Simulation summary

We ran vdW-DF3-opt1 on Pt3InSb in P-6m2 and found that its volume is 19.2 Å³ per atom. We ran r2SCAN on AuCu2Ag in Pmmm and found that its volume is 14.5 Å³ per atom. When AuIn3As2Te2 in P-4m2 (under +6.75% shear between [110] and [001]) is calculated with PET-OMat-S (machine-learned potential), the lowest optical phonon at the zone centre (negative if imaginary) is 19.02 cm⁻¹. We ran PBEsol+D3(BJ) on F in P6_3/m (2 GPa) and found that its volume is 13.5 Å³ per atom. When In5Ga2P5As2 in R3m is calculated with evGW0@r²SCAN, the calculated smallest direct gap is 1.022 eV. We ran HSE06 on ScZn3 in Pm-3m (remark: doubtful: it includes the strain energy of another functional's geometry) and found that its formation energy is -0.23 eV per atom. We ran r2SCAN on GaSbS2 in P2/c and found that its calculated band gap is 0.00 eV. We ran DD-RSH-CAM on chalcopyrite ZnSiP2 in I-42d (+0.5% biaxial strain in the (001) plane) and found that its calculated smallest direct gap is 1.903 eV. Experimentally, unstrained ZnSiP2 (I-42d) has a smallest direct gap of 2.96 eV (298 K). We ran vdW-DF2 on Sr2Al2Si2P3N3 in P1 and found that its hole mass (harmonic mean over directions) is 0.655 m_e and its energy of mixing from SrAlSiN3 and SrAlSiP3 in the P21 structure is 106.0 meV/atom. When CuCrSe2 in R3m (10 GPa) is calculated with r2SCAN, the calculated band gap is 0.00 eV. We ran PBEsol on NaH3N3C3O3Cl in R3m (remark: doubtful) and found that its mean electron effective mass is 5.69 electron masses. We ran PBEsol on InBi in P4/nmm (under biaxial strain of +0.8% in the (001) plane) (remark: without LO-TO splitting) and found that its highest zone-center phonon frequency is 114 cm⁻¹.